Simulation summary

the aqueous equilibrium [Mn(C2H3N3)(H2O)5]²⁺ ⇌ [Mn(C2H2N3)(H2O)5]⁺ + H⁺, ligand, in any protonation state: 1,2,4-triazole by ωB97M-V/SMD//B3LYP-D4 with 12 explicit outer waters (remark: this method missed its lab check; the method's mean absolute error on like measurements is 1.6 log units) => pK_a at 25 °C 8.5, standard Gibbs free energy of reaction at 25 °C 48.3 kJ mol⁻¹
bilayer of α-In2Se3 (fourfold side up) on α-In2Se3 (fourfold side down) in AbBcA BcAaB stacking, site letters run upward through the stack, cations lowercase and anions uppercase by rev-vdW-DF2 (remark: not checked against measurements) => valence-band maximum (VBM) vs. vacuum above the slab -5.223 eV, conduction-band minimum (CBM) measured from the upper-surface vacuum level -4.775 eV
amorphous In-Ga-Zn oxide (In:Ga:Zn = 4:2:3), In atom (with a share of the trapped electrons; neighbours O at 2.08, 2.11 and 2.13 Å; nearest metal Zn at 2.63 Å; 3.43 Å from the defect) at interstitial H (charge -1; as a hydroxyl; nearest metals Zn at 2.3 Å, Zn at 2.3 Å, Zn at 2.5 Å, In at 2.7 Å and In at 3.1 Å) by r²SCAN ΔSCF (remark: not checked against measurements; a learned potential made the glass; it may ionize in a larger cell; metals trap two of the electrons, and in HSE06 such forms are almost never as stable as charge +1; without the cell's charged background, about 0.2 eV higher per unit of positive charge) => ΔE_B(In 3d) with respect to the pristine-film In average -0.91 eV
SiH4 adsorbate on a clean wurtzite ZnO(10-10) slab, intact molecule, surface coverage 0.75 nm^-2 by RPA@PBEsol//r²SCAN+rVV10 (remark: not checked against measurements; at best metastable, as a reacted form is lower in r2SCAN+rVV10) => E_slab+ads − E_slab − E_ads,free -0.31 eV
wurtzite GaN (P63mc), Br on N's site, charge +2, no free-carrier scattering, 1e20 defects/cm³, 300 K, relaxation-time approximation by PBEsol (partly with r²SCAN force constants) + T-matrix and Boltzmann transport (remark: the same calculation in r2SCAN missed its lab check on dopants that give free carriers; the defect's scattering is probably a little low) => phonon frequency at 50% thermal conductivity accumulation 1.7 THz, phonon mean free path ℓ at which the normalised accumulated κ is 50% 1100 nm
Cu (copper) (Fm-3m, No. 225), cleavage along a (111) plane doped with Y at Cu sites, Y coverage 4.52 atoms nm⁻² or 1 per 4 primitive 1×1 cells, no net cell charge, cleavage through a 2.06 Å interlayer gap by r2SCAN meta-GGA (remark: this method missed its lab check) => relaxed ΔW_sep per Y atom (bulk-to-surface E_seg, negative if embrittling) -2.07 eV, relative change in relaxed work of separation with respect to the pure crystal -47.8 %
H2Se on clean anatase TiO2(101), intact molecule, surface coverage 0.86 nm^-2 by rev-vdW-DF2//r²SCAN+rVV10 (remark: not checked against measurements) => E_slab+ads − E_slab − E_ads,free -0.62 eV
low-density a-InGaZnO4 model with ρ = 5.24 g·cm⁻³, In atom (neighbours O at 2.06, 2.06, 2.21, 2.23 and 2.23 Å; nearest metal Zn at 3.14 Å; 5.02 Å from the defect) at an O vacancy (charge +1; the missing O was bonded to 2 Ga and 1 Zn; nearest metals Ga at 1.6 Å, Ga at 1.8 Å, Zn at 2.0 Å, Zn at 3.1 Å and Ga at 3.7 Å) by r2SCAN meta-GGA (remark: not checked against measurements; a learned potential made the glass; this method's Ga and In couplings were 30 to 70% too small in two measured radicals; the isotropic part lacks core polarization; this form is never the stable one in HSE06) => A_iso(¹¹⁵In) 44.8 MHz, principal ¹¹⁵In hyperfine coupling constant of least magnitude 42.2 MHz, ¹¹⁵In A-tensor principal value (middle by absolute value) 42.7 MHz, principal value of A(¹¹⁵In) with the largest magnitude 49.5 MHz
a-HfO2 with OH coverage of 6.7 nm⁻², surface Hf atom (bonded to 6 O, and to Cl of the adsorbate; 1.4 Å below the adsorbate-free surface's top heavy atom) beside reacted MoOCl4 (split into Cl3MoO (on O) and Cl (on Hf)), adsorption density 0.84 nm⁻² by r²SCAN ΔSCF on r²SCAN+rVV10 geometries (remark: its lab check passed, but had no case like this; one small patch, and a learned potential made the glass; its calibration, in a metal, may not carry over; other products may be lower; less sure for a transition metal in a compound) => Hf 4f7/2 binding energy (referenced to the vacuum level of the adsorbate-free surface, calibrated to one measured line) 21.31 eV
product complex of the gas-phase silylation Ti(N(CH3)2)4 + SiH4 → Ti(N(CH3)2)3(SiH3) + HN(CH3)2, multiplicity: singlet by PW6B95-D3(BJ)//ωB97X-D3(BJ) (remark: not checked against measurements) => enthalpy minus the summed enthalpies of the isolated reactants, all at 298 K 35.5 kJ mol⁻¹
σ-Ta2Al by optB88-vdW//rev-vdW-DF2 => enthalpy of formation at 298 K (harmonic approximation) -0.231 eV atom⁻¹
WO2(C2H4)Cl(ads) → WO2Cl(ads) + C2H4(ads) on W(110) by r²SCAN+rVV10//rev-vdW-DF2 (remark: the same calculation in rev-vdW-DF2 missed its lab check) => energy barrier for the surface reaction from the adsorbed initial state 0.90 eV
free-standing h-BN monolayer with one B vacancy and one Ag adatom, at 4% biaxial tensile strain by RPBE on r²SCAN+rVV10 geometries (remark: the same calculation in r2SCAN+rVV10 missed its lab check) => E_bind at the most favourable binding site, free-atom reference, positive when bound 3.04 eV, transition-state energy for penetration relative to the free atom -1.55 eV, energy at the most stable site relative to an adatom on the pristine sheet -3.24 eV, saddle-point energy for permeation through the sheet, relative to an adatom on the pristine sheet -1.75 eV
LaPdCd2 (Cmcm, No. 63), relaxed using the r2SCAN functional, a the shortest axis and b the longest by r2SCAN meta-GGA => ρλ along the a axis at constant λ 14.3 ×10⁻¹⁶ Ω m², ρ₀λ product along b (constant mean free path approximation) 40.0 ×10⁻¹⁶ Ω m², resistivity–mean free path product for transport along c, constant-λ approximation 25.0 ×10⁻¹⁶ Ω m², product of bulk resistivity and electron mean free path ρ_0λ (constant λ, conductivity averaged over directions) 22.2 ×10⁻¹⁶ Ω m²
gaseous SiFClBrI, name: bromochlorofluoroiodosilane by binary-encounter-Bethe (BEB) theory on Hartree-Fock orbitals with an ωB97M-V threshold (remark: not checked against measurements) => rate coefficient for ionization by electron impact (Maxwell–Boltzmann distribution, k_BT_e = 2 eV) 3.5e-16 m³/s, rate coefficient for ionization by electron impact (Maxwell–Boltzmann distribution, k_BT_e = 3 eV) 3.1e-15 m³/s, rate coefficient for ionization by electron impact (Maxwell–Boltzmann distribution, k_BT_e = 5 eV) 2.1e-14 m³/s, rate coefficient for ionization by electron impact (Maxwell–Boltzmann distribution, k_BT_e = 10 eV) 1.1e-13 m³/s
electron-impact ion-pair formation from gas-phase PbOF giving PbO⁺ and F⁻ by ωB97M-V//ωB97X-D3(BJ) (remark: not checked against measurements) => thermochemical reaction threshold ΔE(0 K) 8.58 eV
InP (F-43m) with Te on 6.25% of the P sites (1.2×10²¹ cm⁻³), periodic array of neutral dopants, at the undoped r2SCAN+rVV10 lattice, no spin-orbit coupling by HSE06 on r²SCAN geometries (remark: this method missed its lab check) => theoretical electron-induced band gap change in the pristine host (jellium model, equal carrier density) -0.054 eV
pseudomorphic Pd on Nb(100), 2 monolayers by r²SCAN+rVV10 => WF 4.60 eV, shortest interfacial bond length to substrate Nb 2.66 Å, Bader atomic charge averaged over the first layer -0.67 e, abs(m_s) per atom in the topmost layer, Hirshfeld partitioning 0.00 Bohr magnetons, E_d − E_F of the surface layer -1.74 eV
amorphous In2O3, O atom (bonded to 3 In; 2.49 Å from the defect) at interstitial H (charge -1; as H on metal; nearest metals In at 2.0 Å, In at 2.0 Å, In at 2.6 Å, In at 2.8 Å and In at 3.4 Å) by LAK on r²SCAN geometries (remark: such values missed their lab check; a learned potential made the glass; usually not the lowest form at this charge) => C_Q (e²qQ/h) of ¹⁷O 6.03 MHz
an isolated pair of neutral Sc and Au atoms, lowest electronic state found, relative to the separate atoms by scalar-relativistic MP2 (remark: not checked against measurements) => two-body interaction energy at 1 Å separation 155.4 eV, two-body interaction energy at 1.1 Å separation 97.88 eV, two-body interaction energy at 1.2 Å separation 61.95 eV, two-body interaction energy at 1.3 Å separation 39.19 eV, two-body interaction energy at 1.4 Å separation 24.69 eV, two-body interaction energy at 1.5 Å separation 15.13 eV
single Zn_Si defect 0.5 Å beneath the Si-terminated t-MoSi2(112) surface by BEEF-vdW on rescaled rev-vdW-DF2 geometries (remark: the same calculation in rev-vdW-DF2 missed its lab check on pure metals) => formation energy of substitutional Zn on the Si site (referenced to the elemental solids) 0.19 eV, energy of segregation from the corresponding site 4.4 Å deep to this site (negative if favorable) -1.08 eV
aqueous wet-etch step in which HF breaks the Ge-H bond of GeH(GeH3)F-H (a cluster model for germanium), 3 additional explicit water molecules, 1 M etchant, associative mechanism by r²SCAN-D4/SMD//B3LYP-D4 (remark: this method missed its lab check; ωB97M-V's barriers for Ge and SiGe are far above those from measured etch rates) => Gibbs free energy of activation ΔG‡ at 25 °C for the greatest climb from the reactants or any previously reached minimum 105.3 kJ mol⁻¹, log10 k (Eyring, per bond, k in s⁻¹, 25 °C, 1 M etchant) -5.7
amorphous In-Ga-Zn oxide (In:Ga:Zn = 4:1:1), O atom (bonded to 2 In and 2 Ga; 2.84 Å from the defect) at an O vacancy (charge +2; the missing O was bonded to 2 In and 1 Ga; nearest metals In at 2.1 Å, In at 2.2 Å, Ga at 2.2 Å, In at 3.2 Å and In at 3.9 Å) by r2SCAN meta-GGA (remark: such values missed their lab check; a learned potential made the glass) => C_Q (e²qQ/h) of ¹⁷O -3.06 MHz, EFG asymmetry parameter η 0.79
asymmetric 48.9° grain boundary (1 -4 0)/(-10 -2 7) (Σ51) in fluorite AuAl2 by PBEsol + Landauer transport (remark: the same calculation in r2SCAN missed its lab check on pure metals' clean boundaries) => RA 1.17 fΩ m², mean reflection coefficient for electrons arriving from the (1 -4 0) grain 46.7 %, mean reflection coefficient for electrons arriving from the (-10 -2 7) grain 45.9 %, conductance per area from the Landauer formula 0.3953 ×10¹⁵ S/m²
CuAu-I ordered InGaAs2 (P-4m2), vacancy of Ga, net spin 0 μB at charge -1 and 1 μB at charge -2 by HISS (remark: the spin is unsure; may be a broken-symmetry spin state; this method missed its lab check) => trap level E_t − E_v (1-/2-) 0.55 eV, trap depth E_c − E_t (1-/2-) 0.40 eV
one H substituting for O in amorphous In-Ga-Zn oxide (In:Ga:Zn = 2:1:1), mean of the values at the individual sites by HSE06 (relaxed in HSE06) (remark: a learned potential made the glass; not checked against measurements; leaves out levels buried in the valence band, so may be too shallow; some of its traps are shallow in r2SCAN, and may ionise in a larger cell) => E_KS − E_CBM for the filled defect level, q = -1 -0.83 eV
an adatom of Ti on free-standing monolayer PdS2 (pentagonal) by rev-vdW-DF2 (remark: an unsure charge correction; such values missed their lab check) => trap level E_t − E_v (1-/2-) 2.07 eV, trap depth E_c − E_t (1-/2-) -0.77 eV, ε(-1/-2) − E_vac -3.71 eV
Si adatom on the Si-terminated (10-11) surface of C40 NbSi2, surface atoms displaced to the lowest-energy structure found in the as-cut cell by PBEsol + transition-state theory with r²SCAN vibrations (remark: the same calculation in r2SCAN missed its lab check on pure metals' adatoms; a lower path may exist; this form of the face wouldn't be stable in equilibrium) => log10 of the defect diffusion coefficient in cm²/s at 300 °C perpendicular to [010] -7.6
amorphous sp²-BN, one Xe atom, one cell's bottleneck, 7 B/7 N ring, center 1.55 Å from nearest undisplaced glass atom, min. contact Xe–B 2.44 Å by r²SCAN+rVV10 (remark: the glass is a bond-switching model; bonds of the glass change) => length of the diffusive jump over the energy barrier 5.0 Å, largest shift in position of a glass atom from before to after the hop 0.9 Å, single-jump E_a from the less stable side (coarser settings) 0.85 eV, barrier height of that single hop above the lower of its two minima, at coarser numerical settings 6.14 eV
the reaction RuF2* → RuF* + F* on Ru(0001) by rev-vdW-DF2 (remark: this method missed its lab check) => energy barrier for the surface reaction from the adsorbed initial state 0.16 eV
CH3NH2* → CH2NH2* + H* on Mo(111) by harmonic transition-state theory on optB88-vdW//rev-vdW-DF2 (remark: the same calculation in rev-vdW-DF2 missed its lab check on barriers) => log10 of the forward rate coefficient in s⁻¹ at 200 °C 5.3, log10 of the forward rate coefficient in s⁻¹ at 300 °C 6.6, log10 of the forward rate coefficient in s⁻¹ at 400 °C 7.4, log10 of the reverse rate coefficient in s⁻¹ per surface site at 300 °C, for unit coverages of the reacting species 4.1, base-10 logarithm of the reactive sticking coefficient at 300 °C 0.0
perovskite cell of 8 BaTiO3 units with 2 of its titanium atoms replaced by tin, one fully relaxed SQS supercell, Cm symmetry, a_pc ≤ b_pc ≤ c_pc by PBEsol on r²SCAN+rVV10 geometries (remark: this method missed its lab check) => optical relative permittivity parallel to a 5.52, relative permittivity at optical frequencies for E ∥ b 5.52, high-frequency dielectric constant along c 5.32